| formula | space group | theory | magnetocrystalline anisotropy constant [MJ/m³] | magnetocrystalline energy [meV per magnetic atom] |
|---|---|---|---|---|
| Mn(PO4)F | P-1 | r²SCAN with spin–orbit coupling | 0.043 | 0.021 |